DFT results

| compound | symmetry | system | theory | e²qQ/h for ⁶⁹Ga [MHz] | asymmetry parameter η | net unpaired spin inside the atomic Voronoi polyhedron [electrons] | PAW-sphere s spin population of the atom [electrons] | PAW-sphere p spin population of the atom [electrons] | Nd↑ − Nd↓ in the atom's PAW sphere [electrons] |
|---|---|---|---|---|---|---|---|---|---|
| wurtzite GaN | P63mc | Ag on Ga's site, charge +1, spin 3/2, about C3v symmetry, nucleus: Ga with 4 N at 1.93 to 1.95 Å, 3.24 Å from the atom with the most spin, mean of 6 alike | HSE | 9.57 | 0.48 | -0.001 | -0.004 | -0.005 | 0.008 |